Simulation summary

Calculations on an O atom (bonded to 2 In and 1 Ga; 2.87 Å from the defect) at an O vacancy with one H 2.3 Å away (charge -1; as H on metal; the missing O was bonded to 1 In and 2 Ga; the metals nearest to the vacant site are Ga at 1.5 Å, Zn at 1.6 Å, Zn at 2.3 Å, Ga at 2.5 Å and Ga at 3.0 Å) in non-crystalline InGaZnO4 with LAK on r2SCAN geometries (remark: such values missed their lab check; a learned potential made the glass; metals trap two of the electrons, and in HSE06 such forms are almost never as stable as charge +1) yield a quadrupole coupling C_Q of ¹⁷O of 5.34 MHz.
With DFT (r2SCAN), we obtain for an O atom (bonded to 2 Ga and 1 Zn; 3.94 Å from the defect) at interstitial H (charge -1; as a hydroxyl; nearest metals Ga at 2.5 Å, In at 2.7 Å, In at 3.0 Å, Ga at 3.1 Å and Zn at 3.1 Å) in non-crystalline In–Ga–Zn oxide with [In]:[Ga]:[Zn] = 1:2:1 (remark: such values missed their lab check; a learned potential made the glass; it may ionize in a larger cell; metals trap two of the electrons, and in HSE06 such forms are almost never as stable as charge +1) a quadrupole coupling C_Q of ¹⁷O of 5.57 MHz and a field-gradient asymmetry η of 0.75.
Calculations on an O atom (bonded to 1 In and 2 Ga; 3.43 Å from the defect) at interstitial H (charge -1; as a hydroxyl; nearest metals Ga at 2.5 Å, Ga at 2.6 Å, In at 2.8 Å, Ga at 2.8 Å and Ga at 3.6 Å) in non-crystalline In–Ga–Zn oxide with [In]:[Ga]:[Zn] = 1:4:1 with LAK on r2SCAN geometries (remark: such values missed their lab check; a learned potential made the glass; metals trap two of the electrons, and in HSE06 such forms are almost never as stable as charge +1) yield a quadrupole coupling C_Q of ¹⁷O of 5.05 MHz.
Calculations on an O atom (bonded to 3 In and 1 Ga; 2.91 Å from the defect) (the higher in coupling of 2 such) at an O vacancy holding one H (charge +1; as H on metal; the missing O was bonded to 4 In; nearest metals In at 2.2 Å, In at 2.4 Å, In at 2.6 Å, In at 2.7 Å and Ga at 2.9 Å) in amorphous In-Ga oxide (In:Ga = 3:1) with HSE06 on r2SCAN geometries (remark: such values missed their lab check; a learned potential made the glass) yield a quadrupole coupling C_Q of ¹⁷O of 3.04 MHz.
With DFT (r2SCAN), we obtain for an O atom (bonded to 3 In and 1 Ga; 2.53 Å from the defect) at an O vacancy holding one H (charge +1; as H on metal; the missing O was bonded to 1 In and 2 Ga; nearest metals Ga at 1.7 Å, In at 2.2 Å, Ga at 2.4 Å, In at 3.2 Å and Ga at 3.6 Å) in amorphous In-Ga oxide (In:Ga = 1:2) (remark: such values missed their lab check; a learned potential made the glass) a quadrupole coupling C_Q of ¹⁷O of 4.04 MHz and a field-gradient asymmetry η of 0.72.
Calculations on an O atom (bonded to 2 Ga and 1 Zn; 3.57 Å from the defect) at interstitial H (charge -1; as a hydroxyl; nearest metals Zn at 2.4 Å, Ga at 2.5 Å, Ga at 2.5 Å, Ga at 2.6 Å and Zn at 3.3 Å) in non-crystalline In–Ga–Zn oxide with [In]:[Ga]:[Zn] = 2:1:3 with HSE06 on r2SCAN geometries (remark: such values missed their lab check; a learned potential made the glass; metals trap two of the electrons, and in HSE06 such forms are almost never as stable as charge +1; includes a lasting rearrangement of the glass) yield a quadrupole coupling C_Q of ¹⁷O of 4.52 MHz.
With HSE06 on r2SCAN geometries, we obtain for an O atom (bonded to 2 In, 1 Ga and 1 Zn; 2.84 Å from the defect) at an O vacancy with one H 3.2 Å away (charge -1; as H on metal; the missing O was bonded to 1 In, 1 Ga and 1 Zn; the metals nearest to the vacant site are In at 1.7 Å, In at 2.0 Å, In at 2.3 Å, Zn at 2.3 Å and Zn at 3.7 Å) in amorphous In-Ga-Zn oxide (In:Ga:Zn = 5:1:6) (remark: such values missed their lab check; a learned potential made the glass; the structure isn't a minimum in HSE06; metals trap two of the electrons, and in HSE06 such forms are almost never as stable as charge +1) a quadrupole coupling C_Q of ¹⁷O of 3.30 MHz.
With LAK on r2SCAN geometries, we obtain for an O atom (bonded to 2 In and 2 Zn; 2.50 Å from the defect) at an O vacancy with one H 4.4 Å away (charge -1; as H on metal; the missing O was bonded to 2 In and 2 Zn; the metals nearest to the vacant site are In at 1.8 Å, In at 2.0 Å, Zn at 2.2 Å, Zn at 3.2 Å and In at 3.5 Å) in a-InZnO (In:Zn = 2:1) (remark: such values missed their lab check; a learned potential made the glass; the structure isn't a minimum in HSE06; it may ionize in a larger cell; metals trap two of the electrons, and in HSE06 such forms are almost never as stable as charge +1) a quadrupole coupling C_Q of ¹⁷O of 1.87 MHz.